{"formula": "aluminum-doped ZrO2, monoclinic P21/c polymorph, 12.5% cation-site substitution, 3.12% of O sites vacant as compensation", "case": "film constrained in plane to the (111) net of the polar phase, biaxially strained by +2%, own lowest-energy orientation, alloy modeled by one Zr28Al4O62 SQS", "xc": "r²SCAN", "remark": "not checked against measurements", "shortest pseudocubic lattice parameter [angstrom]": 4.941, "middle pseudocubic lattice parameter [angstrom]": 5.141, "longest pseudocubic lattice constant [angstrom]": 5.341}
{"formula": "dissociation of adsorbed CH3CH(CH3)OH to adsorbed CH3C(CH3)OH and H on Rh(111) with 1.9 preadsorbed acetylacetonate ligands per nm²", "case": "1.57 nm² cell, acac: acetylacetonate", "xc": "harmonic transition-state theory on r2SCAN+rVV10//rev-vdW-DF2", "remark": "the same calculation in rev-vdW-DF2 missed its lab check on clean surfaces' barriers; the barrier may be too high, as the path starts above the reactants' lowest state; the slab's lower magnetic state isn't used; may be too fast, as any rise to the separated fragments isn't counted", "log10 k_fwd (s⁻¹) at 200 °C": 1.9, "log10 k_fwd (s⁻¹) at 300 °C": 3.9, "log10 k_fwd (s⁻¹) at 400 °C": 5.2}
{"formula": "extra hydrogen atom in an interstitial position near the boundary between Al2O3 (amorphous) and MoS2 (monolayer)", "case": "0.1 Å inside 1L MoS2 from interface #2, 1 O neighbours at charge +1, 1 Al neighbours at charge -1", "xc": "r2SCAN+rVV10", "remark": "one site in one model; shallow levels aren't counted; includes a wider rearrangement of the stack; its depth differs with its charge", "most stable charge state from VBM to CBM of ML MoS2 [e]": 1}
{"formula": "Sc diffusion along the Rh(111)/Ti-terminated TiN(111) coincidence interface", "case": "16:13 lattice match, 13.9° rotation, strains of -0.4% and -0.4% in TiN", "xc": "GGA-PBEsol", "remark": "the same calculation in r2SCAN missed its lab check; an idealized interface; metastable, as the host can rebuild around the defect", "diffusion activation energy along [-101], including any defect formation [eV]": 3.45, "diffusion activation energy along [1-21], including any defect formation [eV]": 3.45, "activation energy in the easiest direction minus the bulk value [eV]": -0.40, "lowest grain-boundary diffusion activation energy relative to bulk, including the segregation energy [eV]": -0.46}
{"formula": "α-GaN", "case": "N_i–Sc_Ga complex, charge +2, spin 1/2, about Cs symmetry, nucleus: Ga with 4 N at 1.91 to 2.01 Å, 4.54 Å from the atom with the most spin, mean of 2 alike", "xc": "DD-PBE0 on HSE06 geometries", "site spin magnetisation (Voronoi-cell integration) [electrons]": 0.002}
{"formula": "B1 MgO", "case": "Ce_Mg defect, q = +2", "xc": "HSE06 (partly with r2SCAN force constants) + T-matrix", "remark": "not checked against measurements; the defect's scattering is probably a little low; a charged defect's resonance can depend on the cell's size", "lowest resonant phonon-scattering frequency, sharp or broad, from the scattering phase shifts [THz]": 4.2}
{"formula": "antipolar orthorhombic (Pbca) Hf0.25Zr0.75O2 with Sc on 6.25% of the cation sites and compensating vacancies on 1.56% of the O sites", "case": "stress-free, one quasi-random Zr23Hf7Sc2O63 cell", "xc": "HSE06 on r2SCAN+rVV10 geometries", "remark": "not checked against measurements", "HOMO energy relative to the polar Pca2_1 phase, anion-aligned [eV]": -0.11, "conduction-band offset relative to the polar Pca21 phase (anion-aligned) [eV]": -0.03}
{"formula": "Ni2Si", "sg": "Pnma", "case": "Zn_Si defect", "xc": "PBEsol on r2SCAN geometries", "remark": "not checked against measurements", "heat of solution of zinc (references: bulk Zn and bulk Si) [eV]": 1.00}
{"formula": "reaction Ru(CH2CHCHCH2)(PhEt)* → Ru(CH2CHCCH2)(PhEt)* + H* on Ru(10-15) precovered with 1.2 PhEt per nm²", "case": "1.69 nm² cell, PhEt: ethylbenzene", "xc": "rev-vdW-DF2", "remark": "this method missed its lab check on clean surfaces' barriers; it binds differently on the clean surface", "transition-state energy relative to that on the clean surface, both referenced to the gas phase [eV]": -0.44}
{"formula": "a-InGaZnO4 (6.9 OH/nm²)", "case": "band of the symmetric C-H stretch of CH3 bonded to Sn (3 modes per cell) at the reacting site before the step O-SnMe3* + H2O → O-SnMe2(OH)* + CH4 (earlier: SnMe4 binds at O-H and loses Me as CH4), lateral cell size 1.2 nm²", "xc": "GGA-PBEsol", "remark": "not checked against measurements; one small patch, and a learned potential made the glass; rough, from few k-points", "in-plane IR intensity per cell (x + y) [km/mol]": 34}
{"formula": "amorphous In-Zn oxide (In:Zn = 5:1)", "case": "O atom (of a hydroxyl; neighbours In at 2.20 Å (which has 6 O), In at 2.23 Å (6 O), In at 2.29 Å (6 O); H at 0.995 Å; 1.0 Å from the defect) at interstitial H (charge +1; as a hydroxyl; nearest metals In at 2.6 Å, In at 2.7 Å, In at 2.7 Å, In at 2.8 Å and In at 3.0 Å)", "xc": "LAK with a full core hole on r2SCAN geometries", "remark": "such values missed their lab check; a learned potential made the glass", "O K-edge XANES onset shift (same atom, with defect minus without) [eV]": 2.28, "ΔE_centroid (O K-edge XAS, relative to the same atom without the defect) [eV]": 1.19}
{"formula": "amorphous oxide of In and Zn in the atomic ratio 1:1", "case": "O atom (bonded to 2 In and 2 Zn; 3.68 Å from the defect) at interstitial H (charge +1; as a hydroxyl; nearest metals Zn at 2.3 Å, Zn at 2.3 Å, Zn at 2.6 Å, Zn at 2.9 Å and In at 3.0 Å)", "xc": "HSE06 on r2SCAN geometries", "remark": "such values missed their lab check; a learned potential made the glass", "NQCC C_Q for ¹⁷O [MHz]": -2.45}
{"formula": "F-43m AlAs with [Mg_Al] = 1.4×10²¹ cm⁻³ (6.25% of Al sites)", "case": "neutral dopants in a periodic supercell, undoped r2SCAN lattice parameters, without SOC", "xc": "HSE06 on r2SCAN geometries", "remark": "not checked against measurements", "Fermi level position below the valence band maximum [eV]": 0.201, "Fermi level position below the conduction band minimum [eV]": 2.244}
{"formula": "amorphous hydrogenated silicon-rich nitride (SiN:H) with 13 atomic percent hydrogen (simulation cell Si52N56H16)", "case": "reaction Si-Si + NH3 → Si-NH2 + H-Si of one molecule with one Si-Si bond, at one 2.6 Å bond picked for a low transition state, with the attacked Si bonded to 2 N and 2 Si, and the leaving Si to 1 N and 3 Si at angles of 109°, 112° and 126° to the bond, before the molecule comes", "xc": "r2SCAN+rVV10", "remark": "the glass is a bond-switching model", "q_Bader(attacked Si) [e]": 1.58, "AIM charge on the departing silicon atom [e]": 0.91}
{"formula": "a-Si:H with 10 at.% H (H12Si108 model)", "case": "reaction Si-H + H2S → Si-SH + H2 of one molecule with one Si-H bond, 3 typical bonds, averaged", "xc": "PBE0-D3(BJ) on r2SCAN+rVV10 geometries", "remark": "barely checked against measurements; a learned potential made the glass; some cells of the glass have a lower form; probably about 0.2 eV too low, to judge by coupled cluster on molecules", "barrier height ΔE‡ relative to the infinitely separated molecule and glass [eV]": 1.63}
{"formula": "planar-constrained hexagonal h-AlN with 12.5% of the cations replaced by Sr and 12.5% by Sn", "case": "cell and ions relaxed to zero stress, single Al36Sr6Sn6N48 SQS cell", "xc": "LDA", "remark": "the same calculation in HSE06 missed its lab check", "computed E_gap (counting any defect levels) [eV]": 1.5}
{"formula": "TiN(111) surface with every next-layer N site occupied by NH", "case": "reaction N-H* + SiH(NMe2)3 → N-SiH(NMe2)2* + HNMe2 (first ligand exchange), 0.93 nm² slab cell", "xc": "r2SCAN+rVV10", "d(H–N) at the TS (bond formed) [angstrom]": 1.05, "d(Si–N) at the TS (bond formed) [angstrom]": 2.48, "transition-state interatomic distance of the N–H bond broken in the reaction [angstrom]": 2.12, "transition-state interatomic distance of the Si–N bond broken in the reaction [angstrom]": 1.90, "lower bound on the TS imaginary frequency [cm-1]": 65}
{"formula": "V_O–2F complex near the Al2O3/As-terminated GaAs(001) interface", "case": "1.8 Å inside the amorphous Al2O3 layer from interface 1, the top As-terminated (001) GaAs face", "xc": "r²SCAN", "remark": "one site in one model; shallow levels aren't counted", "charge state stable throughout the band gap of GaAs [e]": 0.00}
{"formula": "SiC", "sg": "F-43m", "case": "N on C's site at the perfect screw dislocation, Burgers vector 1/2⟨110⟩, line along ⟨110⟩, core structure: glide set, reconstructed with a double period, one defect per 12.3 Å of line", "xc": "HSE06 on r2SCAN geometries", "remark": "the same calculation in r2SCAN missed its lab check in Si; for the charge and state that HSE06 prefers", "binding energy to the dislocation in charge state +1 (positive = attractive) [eV]": 0.35}
{"formula": "c-In2O3", "case": "Hg_In defect, 6-fold O-coordinated In site, mean distance 2.19 Å, total magnetic moment 1 μB for q = 0 and 0 μB for q = -1", "xc": "HISS", "remark": "the host also self-traps holes; such values missed their lab check", "vertical emission energy for radiative hole capture at charge state -1 [eV]": 0.96, "Franck-Condon photoionization energy for hole release from charge 0 [eV]": 2.91}
{"formula": "the reaction SiH3Cl* → SiH3* + Cl* on Si-terminated C54-TiSi2(111) precovered with 1.7 C6H6 per nm²", "case": "1.82 nm² cell", "xc": "RPBE//rev-vdW-DF2", "remark": "a pose with a barely broken bond is lower; an adsorbed state may be short-lived; only an estimate, as no saddle converged; the reactant is unbound in this method, so this means little", "activation barrier relative to the adsorbed reactant [eV]": 0.19}
{"formula": "uncovered (111) face of copper", "case": "surface Cu atom (bonded to 9 Cu, and to O of the adsorbate; level with the adsorbate-free surface's top heavy atom; one of 3 alike) beside intact adsorbed OCH3, surface coverage 1.14 nm⁻²", "xc": "PBEsol ΔSCF on r2SCAN+rVV10 geometries", "binding energy of the Cu 2p3/2 photoemission line (zero at the Fermi level, calibrated using one measured line) [eV]": 932.41, "XPS chemical shift of Cu 2p3/2 from the substrate component [eV]": -0.41}
{"formula": "germanium vacancy close to the Ge(001)/GeO2 interface", "case": "7.9 Å into Ge from interface 1, 4-fold Ge-coordinated site", "xc": "r²SCAN", "remark": "one site in one model; shallow levels aren't counted", "stable charge state q for EF = EV (Ge) [e]": -1, "charge state of lowest formation energy at the Ge conduction band minimum [e]": -2}
{"formula": "the reaction Pt(CH3)2(cod)* + O* → Pt(cyclo[CH2CH2CHCHCH2CHCHCH])(CH3)2* + OH* on Pt(111)", "case": "cod: 1,5-cyclooctadiene", "xc": "optB88-vdW//rev-vdW-DF2", "remark": "this method puts whole depositions too far uphill; an adsorbate's ring lies on the surface, and has nearly left its metal", "surface reaction energy ΔE, each adsorbate in its own cell [eV]": -0.37}
{"formula": "amorphous In-Ga-Zn oxide (In:Ga:Zn = 2:3:1)", "case": "O atom (neighbours Zn at 1.98 Å (which has 4 O), In at 2.08 Å (4 O), Ga at 2.20 Å (4 O), In at 2.39 Å (6 O); 1.7 Å from the defect) at an O vacancy with one H 4.0 Å away (charge 0; as H on metal; the missing O was bonded to 2 In and 2 Ga; the metals nearest to the vacant site are In at 1.7 Å, Zn at 1.8 Å, Ga at 2.2 Å, Ga at 3.2 Å and Ga at 3.6 Å)", "xc": "HSE06 on r2SCAN geometries", "remark": "not checked against measurements; a learned potential made the glass; it may ionize in a larger cell; this form is never the stable one in HSE06", "oxygen-17 isotropic hyperfine coupling (HFC) [MHz]": -52.0, "principal ¹⁷O hyperfine coupling constant of smallest magnitude [MHz]": -33.5, "intermediate-magnitude principal value of the ¹⁷O hyperfine tensor [MHz]": -33.7, "largest-magnitude principal component of the oxygen-17 hyperfine interaction [MHz]": -88.8}
{"formula": "the gas-phase dissociative ionization e⁻ + Co(CO)2(NO)(NMe3) → Co(CO)2(NMe3) + NO⁺ + 2 e⁻", "xc": "B2GP-PLYP-D3(BJ)//ωB97X-D3(BJ)", "remark": "not checked against measurements; spin-contaminated", "Eth (thermochemical, 0 K) [eV]": 11.54}
{"formula": "clean GaN(10-10)", "case": "reaction NH3(g) → NH2* + H* (dissociative adsorption; NH2 goes to the B atom and H to the N atom) at two bonded surface atoms (bare B and bare N), 1.32 nm² cell", "xc": "transition-state theory on rev-vdW-DF2//r2SCAN+rVV10", "remark": "r2SCAN+rVV10 missed its lab check on barriers; a higher saddle may lie on the way; the adsorbed state is at another site", "log10 of the surface reaction rate constant in s⁻¹, starting from the adsorbed state, at 700 °C": 5.0, "log10 of the surface reaction rate constant in s⁻¹, starting from the adsorbed state, at 900 °C": 6.4, "log10 of the surface reaction rate constant in s⁻¹, starting from the adsorbed state, at 1100 °C": 7.4}
{"formula": "gaseous Ta(NMe2)3", "case": "name: tris(dimethylamido)tantalum", "xc": "binary-encounter-Bethe (BEB) theory on G0W0 levels//ωB97X-D3(BJ)", "remark": "not checked against measurements", "maximum total EI cross section [Å²]": 34.1, "energy of the electron-impact ionisation cross-section maximum [eV]": 68}
{"formula": "amorphous phase of In-Ga-Zn-O with 1:3:6 cation stoichiometry", "case": "H atom (neighbours Zn at 1.68 Å (which has 3 O), Ga at 1.89 Å (4 O); nearest O at 2.42 and 2.49 Å) at interstitial H (charge -1; as H on metal; nearest metals Zn at 1.7 Å, Ga at 1.9 Å, Ga at 2.8 Å, In at 2.8 Å and Zn at 2.9 Å)", "xc": "r²SCAN", "remark": "such values missed their lab check, which had only other elements; a learned potential made the glass; usually not the lowest form at this charge", "quadrupolar coupling C_Q(²H) [MHz]": 0.063, "electric field gradient asymmetry parameter": 0.04}
{"formula": "CuAu-I ordered InGaAs2", "sg": "P-4m2", "case": "V_In–Si_In complex, In and Ga in alternate (001) planes (the real alloy is mostly random), charge -2, atom: Si with 4 As at 2.39 to 2.43 Å, part of the defect", "xc": "r²SCAN", "ground-state q_Bader(Si) [e]": 1.01}
{"formula": "(Zn, Ta) co-doped rutile TiO2 with 2 Zn and 4 Ta on Ti sites in 12 formula units", "case": "lowest arrangement found, stress-free, space group Cmmm, the ideal rutile cell's axes a ≤ b", "xc": "r2SCAN+rVV10", "remark": "this method missed its lab check; undoped rutile TiO2 comes out much too soft", "polar soft-mode frequency ωSM along a [cm-1]": 64, "soft phonon frequency for polarization along b [cm-1]": 64, "soft phonon frequency for polarization along c [cm-1]": 115, "ratio of the soft-mode dielectric strength to the ionic permittivity along a": 0.31, "proportion of the ionic dielectric response along b arising from the soft phonon": 0.31, "soft-mode fraction of the ionic dielectric tensor component ε_ion,cc": 0.41}
{"formula": "β-ZrF4(100) with one ZrF4 adunit", "case": "reaction Zr* + 4 F* + 3 H2O(g) → ZrF(OH)3(g) + 3 HF(g) at the added Zr atom (originally bonded to 6 F), lateral cell area of 1.54 nm²", "xc": "RPBE//r2SCAN+rVV10", "remark": "r2SCAN+rVV10 missed its lab check on which materials etch", "ΔE_overall per atom removed [eV]": 1.60}